First-principles data

| compound | symmetry | method | volume per atom [Å3/atom] |
|---|---|---|---|
| Ti<sub>6</sub>RhIr<sub>5</sub> | C2/m | r²SCAN | 15 |
| LaAgAs2 | Fmm2 | r²SCAN | 23 |
| VCoPd<sub>6</sub> | P4/mmm | r²SCAN | 14 |
| Y2InSn | P21/m | r²SCAN | 28 |